Calculated properties

With r2SCAN on r2SCAN+rVV10 geometries, we obtain for hexagonal 2H-MoTe2 (P63/mmc) with Te sites 1.56% occupied by N (4.1×10²⁰ dopants/cm³) (bulk layered crystal, periodic array of neutral dopants, at the undoped r2SCAN+rVV10 lattice, no spin-orbit coupling) (remark: not checked against measurements; its carriers are neither clearly free nor bound; the valence band edge is ill-defined) a computed mean energy of the minority-spin in-gap impurity band above the valence band maximum of 0.29 eV, a computed minority-spin in-gap impurity band minimum (energy above the VBM) of 0.26 eV, a computed E_top − E_VBM of the minority-spin in-gap impurity band of 0.30 eV, an occupation of the minority-spin impurity band in the band gap of 6 %, a weight of the minority-spin in-gap impurity states on the N site of 8 % and an in-gap IB weight on the NN atoms of N (minority spin, ↓) of 12 %. Calculations on Al-site-doped AlAs (F-43m) with 6.8×10²⁰ Ge atoms per cm³ (3.12% of that sublattice) (periodic array of neutral dopants, at the undoped r2SCAN lattice, no spin-orbit coupling) with TASK on r2SCAN geometries (remark: not checked against measurements) yield a computed mean energy of the minority-spin in-gap impurity band above the valence band maximum of 2.40 eV, a computed minority-spin in-gap impurity band minimum (energy above the VBM) of 2.12 eV, a computed E_top − E_VBM of the minority-spin in-gap impurity band of 2.47 eV, an occupation of the minority-spin impurity band in the band gap of 2 %, a weight of the minority-spin in-gap impurity states on the Ge site of 32 % and an in-gap IB weight on the NN atoms of Ge (minority spin, ↓) of 44 %. Calculations on P-site-doped InP (F-43m) with 3.1×10²⁰ Sn atoms per cm³ (1.56% of that sublattice) (periodic array of neutral dopants, at the undoped r2SCAN+rVV10 lattice, no spin-orbit coupling) with TASK on r2SCAN geometries (remark: not checked against measurements; its carriers are neither clearly free nor bound; the valence band edge is ill-defined) yield a computed mean energy of the minority-spin in-gap impurity band above the valence band maximum of 0.25 eV, a computed minority-spin in-gap impurity band minimum (energy above the VBM) of 0.14 eV, a computed E_top − E_VBM of the minority-spin in-gap impurity band of 0.36 eV, an occupation of the minority-spin impurity band in the band gap of 55 %, a weight of the minority-spin in-gap impurity states on the Sn site of 24 % and an in-gap IB weight on the NN atoms of Sn (minority spin, ↓) of 18 %.